First-principles data

Calculations on Cr and Ti on each other's sites in Ag2Cr2TiSe6 (P-31m) (charge: 0) with r2SCAN yield a formation energy of a close antisite pair of 0.00 eV.